Computed values

[HSE06@PBE] wurtzite zinc oxide, (112̄0) surface plane, 4.9 Å slab: IP = 7.5 eV; vs measured: ZnO (P63mc): ionisation energy 7.7 eV (hole-blocking layer, quoted as HOMO level)
[HSE06@PBE] GeSi₂ in Imma, (010) surface plane, H-passivated thin film, t = 5.8 Å: IP = 4.9 eV